Computed values

crystal  symmetry  case  method  remark  result
Cs<sub>3</sub>TlK<sub>4</sub>S<sub>4</sub>  Pm, monoclinic  -  TASK  doubtful  harmonic average of the effective mass of holes over crystal directions 6.387 m₀
Co<sub>6</sub>BSiGe  P-6, hexagonal  -  MGGAC  -  magnetic moment per atom 0.82 Bohr magnetons per atom
Rb2NaAs  P63/mmc  Ge substituting for As, 1 in 8  mBEEF  -  total magnetization of the cell 1 Bohr magnetons; largest local spin magnetic moment μ<sub>spin</sub> 0.238 Bohr magnetons
Ti<sub>2</sub>ZnAl (110)  P4/mmm, tetragonal  3.9 Å thick  LDA  -  calculated band gap 0.00 eV